Computed values

Q: What does r2SCAN give for rhombohedral Be₄S₅Se₃Zn₄ (R3m, rhombohedral)?
A: The electron effective mass m* is 0.30 m_0.

Q: What does HSEsol give for CrLi8 (I4/mmm)?
A: The cell volume per atom is 19.5 A^3/atom.

Task: estimate the PBEsol result for orthorhombic ordered Hg₀.₆Zn₀.₄S (Imm2, orthorhombic).
Answer: cell volume per atom 22.7 A^3/atom

Q: What does HSE06 give for monoclinic As₂Hg₃In₃PSe₃ (Cm, monoclinic)?
A: The cell volume per atom is 28.3 A^3/atom.